Computed values

## GeSiN2O in Cc, -1% uniaxial strain along [010]
DFT-PBEsol results
CBM effective mass: 0.43 m₀

## wurtzite GaP in P63mc, +1% biaxial strain in the (0001) plane
DFT-PBE results
lowest q = 0 optical phonon frequency ν<sub>opt</sub> (minus sign if imaginary): 77.48 cm-1